Computed values

Formula & Theory & Remark & Energy of reaction with all species adsorbed separately [eV] \\
\hline
cyclo[C(CHC)CCCHCH]* → CCHCHC(C)CHC* on Ru(0001) & optB88-vdW//rev-vdW-DF2 & not checked against measurements & -0.82 \\